Computed values

| compound | space group | system | method | remark | result | experiment |
|---|---|---|---|---|---|---|
| Ga$_{2}$AlLi$_{3}$O$_{6}$(010) surface | Cm | slab thickness = 4.6 Å | r²SCAN+D3(BJ) | - | electron affinity 3.55 eV | - |
| B11 AuTi | P4/nmm | Mo on the Ti site (MoTi), 1 out of 16 | r²SCAN+SOC | doubtful: it includes the strain energy of another functional's geometry | substitution energy 1.32 eV | - |
| HgCu$_{2}$SiS$_{3}$Se(010) surface | Cm | slab thickness = 11.6 Å | HSE06 hybrid DFT | - | calculated smallest direct gap 1.873 eV | - |
| HfNbO4 | P-421m | neutral vacancy on the O sublattice (next to 2 Hf and 1 Nb), simulation box of 24 atoms | GGA-PBEsol | - | density of states within about 0.4 eV of the Fermi level 0.422 states/eV per atom | - |
| L12-ordered PtFe$_{3}$ | - | - | r²SCAN+rVV10 | - | density of states within about 0.4 eV of the Fermi level 0.843 states/eV per atom; spin polarisation near the Fermi level -75.07 %; largest spin moment on one atom 3.079 μB | ordered moment 2.7 μB (Cu3Au type, for Fe, 4.2 K, atomically ordered) |
| Ti3CrN4 | Cmmm | - | r2SCAN meta-GGA | - | density of states within about 0.4 eV of the Fermi level 0.460 states/eV per atom; spin polarisation near the Fermi level 3.59 %; largest spin moment on one atom 2.484 μB | - |
| GaAuNiPt | P4mm | - | r2SCAN meta-GGA | - | volume 14.2 Å³ per atom | - |
| LaCoPb2Si | Fmm2 | - | MACE-MPA-0 (machine-learned potential) | - | volume 23.8 Å³ per atom | - |